First-principles data

According to HSE06 on r2SCAN geometries, Si (Fd-3m) doped with 1.56 at.% substitutional Cd (7.7×10²⁰ cm⁻³) (neutral dopants arranged periodically, fixed undoped r2SCAN cell, without spin-orbit interaction) (remark: not checked against measurements; a negative gap means that bands overlap; its carriers are neither clearly free nor bound) has a computed doped-supercell band gap (filled to empty bands, sampled k-points) of -0.388 eV.

At the r2SCAN level, 4H-SiC (P63mc) with V on 2.78% of the C sites (1.3×10²¹ cm⁻³) (periodic array of neutral dopants, site beside 4 Si (hexagonal), at the undoped r2SCAN lattice, site symmetry m, no spin-orbit coupling) (remark: not checked against measurements; another form is close in energy, and other methods may prefer it; other states lie between the host-like edges) shows a computed doped-supercell band gap (filled to empty bands, sampled k-points) of 0.592 eV.

According to LAK on r2SCAN geometries, In-site-doped In₂O₃ (Ia-3) with [B]/([B] + [In]) = 3.12% (9.5×10²⁰ cm⁻³) (neutral dopant in a periodic supercell, site coordinated by 6 O, undoped r2SCAN lattice parameters, site symmetry 1, without SOC) (remark: not checked against measurements; another form is close in energy, and other methods may prefer it; other states lie between the host-like edges) has a computed doped-supercell band gap (filled to empty bands, sampled k-points) of 1.523 eV.

At the TASK on r2SCAN geometries level, O-doped SiGe (F-43m, 3.7×10²⁰ cm⁻³, 1.56% of Si sites substituted) (periodically doped ordered alloy, neutral dopants in the 3m-symmetric configuration, cell held at the pristine r2SCAN size and shape, no spin-orbit interaction) (remark: not checked against measurements; another form is close in energy, and other methods may prefer it; other states lie between the host-like edges) shows a computed doped-supercell band gap (filled to empty bands, sampled k-points) of 0.495 eV.

At the HSE06 on r2SCAN geometries level, Cd-doped SiGe (F-43m, 7.3×10²⁰ cm⁻³, 3.12% of Si sites substituted) (chemically ordered alloy, periodic neutral impurities, r2SCAN lattice of the undoped host, spin-orbit coupling neglected) (remark: not checked against measurements; a negative gap means that bands overlap; its carriers are neither clearly free nor bound) shows a computed doped-supercell band gap (filled to empty bands, sampled k-points) of -0.368 eV.

According to r2SCAN on r2SCAN+rVV10 geometries, Ru-substituted 2H-WS₂ (P63/mmc, 4.17% of W replaced, N_Ru = 7.7×10²⁰ cm⁻³) (bulk layered host, neutral dopants in periodic supercell geometry, lattice held at undoped r2SCAN+rVV10 values, site sym. mm2, w/o SOC) (remark: not checked against measurements; another form is close in energy, and other methods may prefer it) has a computed doped-supercell band gap (filled to empty bands, sampled k-points) of 0.430 eV.

According to TASK on r2SCAN geometries, Ge (Fd-3m) doped with 1.56 at.% substitutional O (6.8×10²⁰ cm⁻³) (periodic array of neutral dopants, at the undoped r2SCAN lattice, site symmetry mm2, no spin-orbit coupling, conduction band edge taken at L) (remark: not checked against measurements; another form is close in energy, and other methods may prefer it; a negative gap means that bands overlap; its carriers are neither clearly free nor bound) has a computed doped-supercell band gap (filled to empty bands, sampled k-points) of -0.068 eV.

At the TASK on r2SCAN geometries level, P42/mnm SnO₂ containing 5.7×10²⁰ S atoms/cm³ in place of 1.04% of the O atoms (q = 0 dopants in a periodic supercell, undoped-host r2SCAN lattice parameters, site symmetry Cs, scalar-relativistic) (remark: not checked against measurements; another form is close in energy, and other methods may prefer it; other states lie between the host-like edges) shows a computed doped-supercell band gap (filled to empty bands, sampled k-points) of 2.299 eV.